Computed values

* amorphous indium-gallium oxide (1:1 In:Ga), Ga atom (bonded to 4 O; 3.51 Å from the defect) at an O vacancy with one H 3.7 Å away (charge -1; as H on metal; the missing O was bonded to 1 In and 2 Ga; the metals nearest to the vacant site are In at 1.5 Å, In at 2.0 Å, In at 2.4 Å, In at 3.3 Å and Ga at 3.3 Å): LAK on r2SCAN geometries (remark: such values missed their lab check; a learned potential made the glass; it may ionize in a larger cell; metals trap two of the electrons, and in HSE06 such forms are almost never as stable as charge +1) quadrupole coupling C_Q of ⁷¹Ga 15.9 MHz
* amorphous 3:2:1 indium-gallium-zinc oxide, Ga atom (bonded to 4 O; 3.36 Å from the defect) at an O vacancy holding one H (charge -1; as H on metal; the missing O was bonded to 2 In and 1 Ga; nearest metals Ga at 1.7 Å, In at 1.8 Å, In at 2.2 Å, Ga at 3.1 Å and Ga at 3.4 Å): HSE06 on r2SCAN geometries (remark: such values missed their lab check; a learned potential made the glass; it may ionize in a larger cell; metals trap two of the electrons, and in HSE06 such forms are almost never as stable as charge +1) quadrupole coupling C_Q of ⁷¹Ga 21.3 MHz
* amorphous In-Ga oxide (In:Ga = 1:5), Ga atom (neighbours O at 1.84, 1.85, 1.86 and 1.88 Å; nearest metal Ga at 3.16 Å; 2.27 Å from the defect) at an O vacancy (charge +2; the missing O was bonded to 1 In and 2 Ga; nearest metals Ga at 1.9 Å, In at 2.2 Å, Ga at 2.3 Å, Ga at 3.2 Å and Ga at 3.3 Å): r2SCAN meta-GGA (remark: such values missed their lab check; a learned potential made the glass) quadrupole coupling C_Q of ⁷¹Ga 20.3 MHz, field-gradient asymmetry η 0.48
* amorphous In-Ga-Zn oxide (In:Ga:Zn = 2:3:1), Ga atom (bonded to 4 O; 2.57 Å from the defect) at an O vacancy (charge +2; the missing O was bonded to 3 In and 1 Ga; nearest metals In at 2.4 Å, In at 2.4 Å, In at 2.5 Å, Ga at 2.6 Å and Ga at 2.6 Å): LAK on r2SCAN geometries (remark: such values missed their lab check; a learned potential made the glass; includes a lasting rearrangement of the glass) quadrupole coupling C_Q of ⁷¹Ga -18.1 MHz
* amorphous indium-gallium oxide (1:2 In:Ga), Ga atom (bonded to 4 O at 1.83 to 1.88 Å) (the higher in coupling of 2 such), non-defective cell, melt-quench realization 5: LAK on r2SCAN geometries (remark: such values missed their lab check; a learned potential made the glass) quadrupole coupling C_Q of ⁷¹Ga 11.1 MHz
* amorphous 2:1:2 indium-gallium-zinc oxide, Ga atom (bonded to 4 O; to 5 O without the defect; 2.06 Å from the defect) at an O vacancy (charge +2; the missing O was bonded to 2 In, 1 Ga and 1 Zn; nearest metals Ga at 2.1 Å, Zn at 2.4 Å, In at 2.4 Å, In at 2.7 Å and Ga at 3.0 Å): HSE06 on r2SCAN geometries (remark: such values missed their lab check; a learned potential made the glass; includes a lasting rearrangement of the glass) quadrupole coupling C_Q of ⁷¹Ga -22.2 MHz
* Ga2O3 in the amorphous state, Ga atom (bonded to 5 O; 3.67 Å from the defect) at an O vacancy (charge +2; the missing O was bonded to 3 Ga; nearest metals Ga at 1.4 Å, Ga at 2.0 Å, Ga at 2.3 Å, Ga at 2.7 Å and Ga at 3.3 Å): r2SCAN meta-GGA (remark: such values missed their lab check; a learned potential made the glass) quadrupole coupling C_Q of ⁷¹Ga 17.9 MHz, field-gradient asymmetry η 0.49
* amorphous In-Ga-Zn oxide (In:Ga:Zn = 1:3:2), Ga atom (bonded to 3 O and 1 H; to 4 O without the defect; 1.85 Å from the defect) at an O vacancy holding one H (charge +1; as H on metal; the missing O was bonded to 2 Ga and 1 Zn; nearest metals Ga at 1.8 Å, Ga at 1.9 Å, Zn at 2.2 Å, Ga at 2.9 Å and Zn at 3.4 Å): HSE06 on r2SCAN geometries (remark: such values missed their lab check; a learned potential made the glass; the sign means little, as η is near 1) quadrupole coupling C_Q of ⁷¹Ga -40.4 MHz
* amorphous 1:4:1 indium-gallium-zinc oxide, Ga atom (bonded to 4 O; 3.31 Å from the defect) at an O vacancy holding two H (charge +2; as one H on metal and a hydroxyl; the missing O was bonded to 2 Ga and 1 Zn; nearest metals Ga at 1.9 Å, Ga at 2.2 Å, Zn at 2.6 Å, Ga at 3.0 Å and Ga at 3.6 Å): LAK on r2SCAN geometries (remark: such values missed their lab check; a learned potential made the glass; the sign means little, as η is near 1) quadrupole coupling C_Q of ⁷¹Ga -18.9 MHz
* amorphous gallium-zinc oxide (2:1 Ga:Zn), Ga atom (bonded to 4 O; 3.57 Å from the defect) at interstitial H (charge -1; as H on metal; nearest metals Ga at 1.6 Å, Ga at 2.0 Å, Ga at 2.5 Å, Ga at 3.1 Å and Zn at 3.4 Å): HSE06 on r2SCAN geometries (remark: such values missed their lab check; a learned potential made the glass; usually not the lowest form at this charge) quadrupole coupling C_Q of ⁷¹Ga 23.6 MHz
* amorphous 1:2:1 indium-gallium-zinc oxide, Ga atom (bonded to 5 O at 1.90 to 2.03 Å), non-defective cell, melt-quench realization 8: LAK on r2SCAN geometries (remark: such values missed their lab check; a learned potential made the glass) quadrupole coupling C_Q of ⁷¹Ga 5.5 MHz
* amorphous 5:1:6 indium-gallium-zinc oxide, Ga atom (bonded to 4 O at 1.82 to 1.94 Å), non-defective cell, melt-quench realization 5: LAK on r2SCAN geometries (remark: such values missed their lab check; a learned potential made the glass) quadrupole coupling C_Q of ⁷¹Ga 22.3 MHz
* amorphous gallium-zinc oxide (5:1 Ga:Zn), Ga atom (neighbours O at 1.82, 1.84 and 1.85 Å; H at 1.62 Å; nearest metal Ga at 3.11 Å; 1.62 Å from the defect) at an O vacancy holding one H (charge -1; as H on metal; the missing O was bonded to 3 Ga; nearest metals Ga at 1.8 Å, Ga at 1.8 Å, Ga at 2.5 Å, Ga at 3.4 Å and Ga at 3.7 Å): r2SCAN meta-GGA (remark: such values missed their lab check; a learned potential made the glass; metals trap two of the electrons) quadrupole coupling C_Q of ⁷¹Ga -12.3 MHz, field-gradient asymmetry η 0.41
* amorphous indium-gallium oxide (2:1 In:Ga), Ga atom (bonded to 5 O; 3.31 Å from the defect) at interstitial H (charge -1; as a hydroxyl; nearest metals In at 2.6 Å, In at 2.6 Å, In at 2.6 Å, Ga at 2.8 Å and In at 2.9 Å): HSE06 on r2SCAN geometries (remark: such values missed their lab check; a learned potential made the glass; it may ionize in a larger cell; metals trap two of the electrons, and in HSE06 such forms are almost never as stable as charge +1; the sign means little, as η is near 1) quadrupole coupling C_Q of ⁷¹Ga 8.5 MHz
* amorphous indium-gallium oxide (3:1 In:Ga), Ga atom (bonded to 5 O; to 6 O without the defect; 2.10 Å from the defect) at an O vacancy (charge 0; the missing O was bonded to 3 In and 1 Ga; nearest metals In at 1.8 Å, In at 2.0 Å, Ga at 2.1 Å, In at 2.7 Å and Ga at 3.7 Å): LAK on r2SCAN geometries (remark: such values missed their lab check; a learned potential made the glass; it may ionize in a larger cell) quadrupole coupling C_Q of ⁷¹Ga 13.5 MHz
* amorphous 1:3:6 indium-gallium-zinc oxide, Ga atom (with a share of the trapped electrons; neighbours O at 1.90, 1.94 and 1.99 Å; nearest metal Zn at 2.47 Å; 1.79 Å from the defect) at an O vacancy holding one H (charge -1; as H on metal; the missing O was bonded to 1 Ga and 3 Zn; nearest metals Zn at 1.7 Å, Ga at 1.8 Å, Zn at 2.1 Å, Zn at 2.1 Å and Ga at 3.4 Å): LAK on r2SCAN geometries (remark: such values missed their lab check; a learned potential made the glass; it may ionize in a larger cell; metals trap two of the electrons, and in HSE06 such forms are almost never as stable as charge +1) quadrupole coupling C_Q of ⁷¹Ga -24.7 MHz, field-gradient asymmetry η 0.53
* amorphous 4:2:3 indium-gallium-zinc oxide, Ga atom (bonded to 4 O; 3.05 Å from the defect) at interstitial H (charge +1; as a hydroxyl; nearest metals In at 2.6 Å, In at 2.7 Å, In at 2.8 Å, In at 2.9 Å and Ga at 3.1 Å): r2SCAN meta-GGA (remark: such values missed their lab check; a learned potential made the glass) quadrupole coupling C_Q of ⁷¹Ga 13.9 MHz, field-gradient asymmetry η 0.41
* amorphous phase of InGaZnO4 (270 K/ps quench), Ga atom (bonded to 4 O and 1 H; to 4 O without the defect; 1.80 Å from the defect) at an O vacancy with one H 4.0 Å away (charge +1; as H on metal; the missing O was bonded to 1 In and 2 Zn; the metals nearest to the vacant site are Zn at 1.8 Å, In at 2.2 Å, Zn at 2.3 Å, In at 2.8 Å and Ga at 3.1 Å): HSE06 on r2SCAN geometries (remark: such values missed their lab check; a learned potential made the glass; includes a lasting rearrangement of the glass) quadrupole coupling C_Q of ⁷¹Ga -22.6 MHz
* amorphous 1:1:4 indium-gallium-zinc oxide, Ga atom (bonded to 4 O; 3.28 Å from the defect) at interstitial H (charge -1; as a hydroxyl; nearest metals Zn at 2.3 Å, Zn at 2.5 Å, Zn at 2.5 Å, Zn at 2.6 Å and Ga at 2.9 Å): r2SCAN meta-GGA (remark: such values missed their lab check; a learned potential made the glass; it may ionize in a larger cell; metals trap two of the electrons, and in HSE06 such forms are almost never as stable as charge +1; includes a lasting rearrangement of the glass) quadrupole coupling C_Q of ⁷¹Ga 21.9 MHz, field-gradient asymmetry η 0.67
* amorphous gallium-zinc oxide (1:2 Ga:Zn), Ga atom (bonded to 5 O; 3.56 Å from the defect) at interstitial H (charge -1; as a hydroxyl; nearest metals Ga at 2.3 Å, Zn at 2.4 Å, Zn at 2.6 Å, Zn at 2.7 Å and Zn at 3.0 Å): r2SCAN meta-GGA (remark: such values missed their lab check; a learned potential made the glass; metals trap two of the electrons, and in HSE06 such forms are almost never as stable as charge +1; includes a lasting rearrangement of the glass) quadrupole coupling C_Q of ⁷¹Ga -24.8 MHz, field-gradient asymmetry η 0.03
* amorphous 2:1:3 indium-gallium-zinc oxide, Ga atom (bonded to 4 O; 3.80 Å from the defect) at an O vacancy (charge +2; the missing O was bonded to 2 In and 1 Zn; nearest metals Zn at 2.4 Å, Zn at 2.6 Å, In at 2.7 Å, In at 3.0 Å and In at 3.1 Å): r2SCAN meta-GGA (remark: such values missed their lab check; a learned potential made the glass) quadrupole coupling C_Q of ⁷¹Ga 15.5 MHz, field-gradient asymmetry η 0.68
* amorphous Ga-Zn oxide (Ga:Zn = 1:1), Ga atom (bonded to 4 O; 3.81 Å from the defect) at interstitial H (charge -1; as a hydroxyl; nearest metals Zn at 2.4 Å, Zn at 2.4 Å, Zn at 2.5 Å, Zn at 2.6 Å and Ga at 2.7 Å): HSE06 on r2SCAN geometries (remark: such values missed their lab check; a learned potential made the glass; metals trap two of the electrons; includes a lasting rearrangement of the glass) quadrupole coupling C_Q of ⁷¹Ga 13.2 MHz
* amorphous In-Ga-Zn oxide (In:Ga:Zn = 3:1:1), Ga atom (bonded to 5 O; 3.27 Å from the defect) at interstitial H (charge -1; as H on metal; nearest metals Zn at 1.7 Å, In at 1.8 Å, Zn at 2.8 Å, Ga at 3.1 Å and In at 3.2 Å): r2SCAN meta-GGA (remark: such values missed their lab check; a learned potential made the glass; usually not the lowest form at this charge) quadrupole coupling C_Q of ⁷¹Ga 14.3 MHz, field-gradient asymmetry η 0.30
* amorphous 1:1:2 indium-gallium-zinc oxide, Ga atom (bonded to 4 O; 3.59 Å from the defect) (the higher in coupling of 2 such) at an O vacancy holding two H (charge 0; as two H on metals; the missing O was bonded to 1 In, 1 Ga and 2 Zn; nearest metals In at 2.1 Å, Zn at 2.1 Å, Zn at 2.1 Å, Ga at 2.5 Å and Zn at 3.4 Å): HSE06 on r2SCAN geometries (remark: such values missed their lab check; a learned potential made the glass) quadrupole coupling C_Q of ⁷¹Ga 12.3 MHz
* amorphous 2:1:1 indium-gallium-zinc oxide, Ga atom (bonded to 4 O; 3.36 Å from the defect) at interstitial H (charge -1; as a hydroxyl; nearest metals Zn at 2.6 Å, Ga at 2.7 Å, In at 2.7 Å, In at 2.7 Å and Zn at 3.1 Å): HSE06 on r2SCAN geometries (remark: such values missed their lab check; a learned potential made the glass; it may ionize in a larger cell; metals trap two of the electrons, and in HSE06 such forms are almost never as stable as charge +1) quadrupole coupling C_Q of ⁷¹Ga 16.6 MHz